1. Sb2STe2, neutral sulfur vacancy defect (3-fold site) in a sheet, 40 atoms/cell: GGA-PBEsol (remark: doubtful) VBM depth below vacuum 4.8 eV
2. Bi2S2Te (R3m, No. 160), isolated sheet, 1 layer thick: DFT-LDA (remark: doubtful) VBM depth below vacuum 6.5 eV
3. (11-20) CaBaLi2P2 surface (P-3m1, No. 164), 11.0 Å slab: r2SCAN+SOC VBM depth below vacuum 3.5 eV
4. Sc2O2ClBr (Pmm2, No. 25), isolated sheet, N = 2 layers: HSE06+D3 (remark: doubtful) VBM depth below vacuum 8.2 eV